According to DFT-PBEsol, tetragonal ScAlN2 (P-4m2, #115) (under 3 GPa pressure) (remark: without LO-TO splitting) has a maximum zone-center phonon frequency (no LO-TO splitting) of 667 cm^-1.